{"formula": "adsorbate-free Mo(110)", "case": "surface Mo atom (bonded to 10 Mo, and to Zn and C of the adsorbate; 0.1 Å above the adsorbate-free surface's top heavy atom) beside intact adsorbed ZnMe2, surface concentration Γ = 0.89 nm⁻²", "xc": "PBEsol ΔSCF on r2SCAN+rVV10 geometries", "remark": "its lab check passed, but had no case like this; at best metastable, as a reacted form is lower", "core-level Mo 3d5/2 binding energy (from the Fermi level, calibrated to one measured line) [eV]": 227.75, "core-level Mo 3d5/2 binding-energy shift (relative to the substrate's own line) [eV]": -0.15}
{"formula": "non-crystalline SiO₂ with free OH at an areal density of 1.4 nm⁻²", "case": "etch step (*O)3Si(OH) + H2O(g) + H2O(g) → (*O)2Si(OH)2 + *OH + H2O(g) (H2O breaking the Si-O back bond, with a second H2O as the proton's relay), four-coordinate Si site, Si-O = 1.62/1.63/1.65/1.66 Å in the initial state, 1.66 Å bond dissociates, 1.45 nm² periodic cell", "xc": "r2SCAN+rVV10", "remark": "one patch of a glass that a learned potential made; one site of one small amorphous model; the surface is metastable, as it has a lower form", "highest occupied level of the slab (before the step, relative to vacuum) [eV]": -8.00, "lowest unoccupied level of the slab (before the step, relative to vacuum) [eV]": -2.21, "change in the cell's outward dipole (at the transition state, from the surface before the step) [e Å]": 0.00}